First-principles data

[DD-PBE0 on HSE06 geometries] m-O2Zr, Cr-on-Zr substitution, charge -1, spin 3/2, about C1 symmetry, nucleus: Zr with 7 O at 2.05 to 2.31 Å, 3.3 Å from the atom with the most spin (remark: not checked against measurements): ⁹¹Zr quadrupole coupling constant C_Q = -28.5 MHz
[DD-PBE0 on HSE06 geometries] HfO4Zr (space group Pc, #7), La-on-Zr substitution, polar orthorhombic phase, Hf and Zr in alternate (001) planes, charge +1, spin 1, about C1 symmetry, nucleus: Zr with 7 O at 2.02 to 2.28 Å, 7.23 Å from the atom with the most spin (remark: a lower, rearranged state exists; the defect's images may have set the spin's place): ⁹¹Zr quadrupole coupling constant C_Q = 35.3 MHz, Voronoi spin population of the atom = -0.012 electrons